{"formula": "VNbTiRu₃", "sg": "P4mm, no. 99", "xc": "MACE-MPA-0 (machine-learned potential)", "remark": "without LO-TO splitting", "highest phonon wavenumber at q = 0 (without LO–TO splitting) [cm-1]": 285}
{"formula": "LiTiPt₂", "sg": "P4/mmm, no. 123", "xc": "MACE-MPA-0 (machine-learned potential)", "remark": "without LO-TO splitting", "highest phonon wavenumber at q = 0 (without LO–TO splitting) [cm-1]": 467}